First-principles data

WC predicts that AuIn<sub>4</sub> in Ccce, #68 (biaxial ε<sub>∥</sub> = -2%, (010) plane) has a mean density of states in a window of roughly ±0.2 eV centred on E<sub>F</sub> of 0.412 states/eV per atom.

MS2 predicts that Hg3Se2Te in P-3m1 (remark: doubtful) has a mean density of states in a window of roughly ±0.2 eV centred on E<sub>F</sub> of 0.455 states/eV per atom.

PBEsol predicts that HfTa3C4 in Pm-3m (+1% biaxial strain in the (111) plane) has a mean density of states in a window of roughly ±0.2 eV centred on E<sub>F</sub> of 0.289 states/eV per atom.

revPBE predicts that a 2D sheet of Nb<sub>2</sub>SnMoS<sub>8</sub> has a mean density of states in a window of roughly ±0.2 eV centred on E<sub>F</sub> of 0.386 states/eV per atom.

PBEsol predicts that Ti<sub>2</sub>GeSi<sub>3</sub> in C2, #5 (biaxial ε<sub>∥</sub> = -1.5%, (001) plane) has a mean density of states in a window of roughly ±0.2 eV centred on E<sub>F</sub> of 0.369 states/eV per atom, a ΔE vs. the undeformed cell of 7.618 meV atom⁻¹ and a mean biaxial stress (tension positive) of -5.362 GPa.

PBEsol gives ZrRuC in P-62m, #189 (biaxial ε<sub>∥</sub> = -1.2%, (11-20) plane) a mean density of states in a window of roughly ±0.2 eV centred on E<sub>F</sub> of 0.518 states/eV per atom.

PBEsol gives ScTiC2 in R-3m (+1% uniaxial strain along [0001]) a mean density of states in a window of roughly ±0.2 eV centred on E<sub>F</sub> of 0.428 states/eV per atom, a mean Fermi velocity ⟨v<sub>F</sub>⟩ of 5.616 10⁵ m/s, a ΔE vs. the undeformed cell of 0.769 meV atom⁻¹ and a σ<sub>uniaxial</sub> (tensile > 0) of 2.668 GPa.

WC predicts that AgCuPdAl in F-43m, #216 has a mean density of states in a window of roughly ±0.2 eV centred on E<sub>F</sub> of 0.324 states/eV per atom and a mean Fermi velocity ⟨v<sub>F</sub>⟩ of 10.81 10⁵ m/s.

vdW-DF-C09 gives NbWC in P3m1, #156 (+1% axial strain along [11-20] at fixed cross-section) a mean density of states in a window of roughly ±0.2 eV centred on E<sub>F</sub> of 0.365 states/eV per atom, a mean Fermi velocity ⟨v<sub>F</sub>⟩ of 6.242 10⁵ m/s, a ΔE vs. the undeformed cell of 2.143 meV atom⁻¹ and a σ<sub>uniaxial</sub> (tensile > 0) of 5.072 GPa.

PBE+D3 gives copper indium oxide (CuInO<sub>2</sub>) in P4mm, #99 a mean density of states in a window of roughly ±0.2 eV centred on E<sub>F</sub> of 0.301 states/eV per atom.

r²SCAN+D3(BJ) predicts that Bi<sub>4</sub>P in I4/mmm, #139 has a mean density of states in a window of roughly ±0.2 eV centred on E<sub>F</sub> of 0.559 states/eV per atom.

r²SCAN+rVV10 predicts that WPBr in P-6m2, #187 (fixed WPCl cell) has a mean density of states in a window of roughly ±0.2 eV centred on E<sub>F</sub> of 0.706 states/eV per atom.

AM05 predicts that La<sub>2</sub>MoSbSe<sub>2</sub> in P-4m2, #115 (at 3 GPa) has a mean density of states in a window of roughly ±0.2 eV centred on E<sub>F</sub> of 0.818 states/eV per atom.

LDA (VWN) gives Heusler-type trimanganese silicide a mean density of states in a window of roughly ±0.2 eV centred on E<sub>F</sub> of 1.146 states/eV per atom, a mean Fermi velocity ⟨v<sub>F</sub>⟩ of 1.691 10⁵ m/s, a spin polarisation of the electronic states near the Fermi level of 59.21 % and a largest atomic spin magnetic moment of 1.926 μB. In the lab, it shows an ordered moment of 1.72 μB (DO3, for Mn, B site).

PBEsol gives NiAg<sub>3</sub> in Cmmm, #65 (remark: doubtful) a mean density of states in a window of roughly ±0.2 eV centred on E<sub>F</sub> of 0.590 states/eV per atom and a mean Fermi velocity ⟨v<sub>F</sub>⟩ of 4.654 10⁵ m/s.

GFN1-xTB (tight binding) gives a 2D sheet of titanium(IV) selenide (TiSe<sub>2</sub>) (under an in-plane biaxial strain of -1.5%) a mean density of states in a window of roughly ±0.2 eV centred on E<sub>F</sub> of 0.549 states/eV per atom, a ΔE vs. the undeformed cell of 1.575 meV atom⁻¹ and an avg. in-plane σ<sub>2D</sub> (tension > 0) of -0.547 N/m.

PBE predicts that Li<sub>6</sub>CSe in P-6m2, #187 has a mean density of states in a window of roughly ±0.2 eV centred on E<sub>F</sub> of 0.100 states/eV per atom.

PBE predicts that AgNiAsBr in R3m, #160 has a mean density of states in a window of roughly ±0.2 eV centred on E<sub>F</sub> of 0.666 states/eV per atom and a mean Fermi velocity ⟨v<sub>F</sub>⟩ of 3.239 10⁵ m/s.

PBE gives Mg<sub>4</sub>VN<sub>4</sub> in P-43m, #215 (biaxial ε<sub>∥</sub> = -2.4%, (001) plane) a mean density of states in a window of roughly ±0.2 eV centred on E<sub>F</sub> of 0.309 states/eV per atom, a spin polarisation of the electronic states near the Fermi level of 99.74 % and a largest atomic spin magnetic moment of 0.789 μB.

rSCAN predicts that Ga<sub>2</sub>B<sub>2</sub>N<sub>3</sub>P in Pmm2, #25 has a mean density of states in a window of roughly ±0.2 eV centred on E<sub>F</sub> of 0.192 states/eV per atom.

LDA gives Ge<sub>3</sub>C in C2/m, #12 (biaxial ε<sub>∥</sub> = +2%, (010) plane) a mean density of states in a window of roughly ±0.2 eV centred on E<sub>F</sub> of 0.066 states/eV per atom.

LDA (VWN) gives Ni<sub>3</sub>Cu<sub>3</sub>Sn<sub>2</sub> in R3m, #160 a mean density of states in a window of roughly ±0.2 eV centred on E<sub>F</sub> of 0.454 states/eV per atom.

PBEsol gives Ni4AgCuBi2 in Pm (on the lattice of Ni4AgCuSn2) a mean density of states in a window of roughly ±0.2 eV centred on E<sub>F</sub> of 0.663 states/eV per atom.

WC gives PdNi<sub>3</sub>GeSi<sub>3</sub> in Pm, #6 (under biaxial strain of +2% in the (100) plane, other dimensions fixed) a mean density of states in a window of roughly ±0.2 eV centred on E<sub>F</sub> of 0.310 states/eV per atom.

LDA gives AgAl in Fd-3m, #227 a mean density of states in a window of roughly ±0.2 eV centred on E<sub>F</sub> of 0.443 states/eV per atom and a mean Fermi velocity ⟨v<sub>F</sub>⟩ of 8.975 10⁵ m/s.

PBEsol gives hafnium monosilicide (HfSi) in Fm-3m, #225 a mean density of states in a window of roughly ±0.2 eV centred on E<sub>F</sub> of 0.270 states/eV per atom and a mean Fermi velocity ⟨v<sub>F</sub>⟩ of 4.430 10⁵ m/s.

RPBE predicts that cubic Laves phase SrPd<sub>2</sub> in Fd-3m, #227 has a mean density of states in a window of roughly ±0.2 eV centred on E<sub>F</sub> of 0.396 states/eV per atom.

PBEsol gives NbMnC in I-4m2, #119 a mean density of states in a window of roughly ±0.2 eV centred on E<sub>F</sub> of 0.714 states/eV per atom, a spin polarisation of the electronic states near the Fermi level of -22.07 % and a largest atomic spin magnetic moment of 2.156 μB.

WC gives AgZn<sub>3</sub>B in P6/mmm, #191 (at 6 GPa) a mean density of states in a window of roughly ±0.2 eV centred on E<sub>F</sub> of 0.193 states/eV per atom.

PBE+D4 gives LiBOTe in Pmm2, #25 a mean density of states in a window of roughly ±0.2 eV centred on E<sub>F</sub> of 0.207 states/eV per atom and a mean Fermi velocity ⟨v<sub>F</sub>⟩ of 8.358 10⁵ m/s.

PBEsol predicts that TiCo<sub>2</sub>Ni in P4/mmm, #123 (fixed FeCo<sub>2</sub>Ni cell) has a mean density of states in a window of roughly ±0.2 eV centred on E<sub>F</sub> of 0.989 states/eV per atom, a mean Fermi velocity ⟨v<sub>F</sub>⟩ of 2.439 10⁵ m/s, a spin polarisation of the electronic states near the Fermi level of -28.92 % and a largest atomic spin magnetic moment of 0.735 μB.

SCAN gives Pt3Al in Pm-3m (+3% uniaxial strain along [110], other dimensions held) a mean density of states in a window of roughly ±0.2 eV centred on E<sub>F</sub> of 0.572 states/eV per atom and a mean Fermi velocity ⟨v<sub>F</sub>⟩ of 3.849 10⁵ m/s.